Computed values

At the PBEsol+U level, Be6NiO8 (Fm-3m) shows a shear modulus (Hill average) of 140.9 GPa, a Young's modulus (Hill average) of 348.6 GPa, an elastic constant C11 of 315.9 GPa, an elastic constant C12 of 173.6 GPa, an elastic constant C44 of 222.0 GPa and a Poisson's ratio (Hill average) of 0.237.